monoclinic LiPrMo2O8 (#13); r2SCANh (remark: 4f levels left out); calculated band gap 4.3 eV
orthorhombic Mo2SiO4 (#70); r2SCAN+U; calculated band gap 3.0 eV